Computed values

Calculations on Cr(In) in In2(CN2)3 (space group R-3c) (in equilibrium with the host's decomposition products) with r2SCAN with HSE06 band edges (remark: further charges may be stable) yield a formation energy with Fermi level at valence band top (charge +1) of -0.03 eV and a formation energy with Fermi level at valence band top (charge 0) of 0.57 eV.

Calculations on BaYAuSe3 (space group C2/m) with r2SCAN+rVV10 yield a field gradient Vzz (Au) of 11.9 ×10²¹ V/m², a field gradient's asymmetry (Au) of 0.26, a quadrupole coupling size (Au) of 157 MHz and a highest NQR line (Au) of 79.6 MHz.

With r2SCAN with spin–orbit coupling, we obtain for Cu2FeGa (space group P4/mmm) an orbital moments (spins along c, Fe) of 0.049 μB, an orbital moments (spins along c, Ga) of -0.005 μB, an orbital moments (spins along a, Fe) of 0.046 μB and an orbital moments (spins along a, Ga) of -0.001 μB.

Calculations on Pm-3m CoGa(110) on P3121 GeO2(10-11) with r2SCAN+rVV10 yield an interface dipole of -0.37 eV.

With r2SCAN+rVV10 with HSE06 band edges, we obtain for Mn on In's site in AgInTeS (space group Cc) (in the growth that favours it most) (remark: further charges may be stable) a formation energy with Fermi level in mid gap of 0.82 eV.

With HSE06, we obtain for Ag2PtO4 (space group C2/m) a calculated band gap of 0.22 eV.

With r2SCAN, we obtain for CsZnBP2O8 (space group P-1) (for T = 300 K) a lattice thermal conductivity within one 100 nm grain (a) of 1.4 W/(m K) and a lattice thermal conductivity within one 100 nm grain (c) of 1.1 W/(m K).

With r2SCAN with spin–orbit coupling, we obtain for La2MgFe2 (space group Cmmm) an orbital moments (spins along b, La) of -0.027 μB, an orbital moments (spins along b, Fe) of 0.046 μB, an orbital moments (spins along c, La) of -0.016 μB and an orbital moments (spins along c, Fe) of 0.047 μB.

Calculations on AuCrO4 (space group P2_1/m) with r2SCAN+U shifted to the HSE06 gap yield a refractive index at long wavelengths of 3.88 and a refractive index at 589 nm of 2.06.

Calculations on RbVF4·2H2O (space group C2/c) (at 300 K) with r2SCAN+U yield a four phonon percent of heat carrying phonons scattering of 15 and a tunnelling percent of conductivity of 43.

Calculations on YScFe4B4 (space group P4/mmm) with r2SCAN with spin–orbit coupling yield an orbital moments (spins along a, Y) of -0.008 μB and an orbital moments (spins along a, Fe) of 0.039 μB.

With r2SCAN with HSE06 band edges, we obtain for Gd on Sr's site in Sr2GaGeN (space group P21/m) (site 2e at 0.2 0.25 0.97, in the growth that favours it most) (remark: further charges may be stable) a formation energy with Fermi level in mid gap of 0.65 eV.

Calculations on A-site-ordered perovskite CaCu3Ti4O12 (for T = 600 K) with r2SCAN yield a four phonon percent of heat carrying phonons scattering of 15 and a tunnelling percent of conductivity of 37.

Calculations on MgZr2Al (space group P4/mmm) with r2SCAN yield an electrons outside the atoms per formula unit of 0.10.

Calculations on the interface of Ga0.6875In0.3125As with Ga0.5In0.5P (substrate: AlP0.625Sb0.375(001)) with HSE06 with spin–orbit coupling yield an electron barrier from the first layer into the second of 0.401 eV.

Calculations on hole-type charge carriers in CdC4N2H4Cl2 (space group C2/m) with HSE06 with spin–orbit coupling yield a Seebeck coefficient at 600 K (doping 1e+18 per cm³) of 741 μV/K, a Seebeck coefficient at 600 K (doping 1e+19 per cm³) of 543 μV/K, a Seebeck coefficient at 600 K (doping 1e+20 per cm³) of 346 μV/K and a Seebeck coefficient at 600 K (doping 1e+21 per cm³) of 158 μV/K.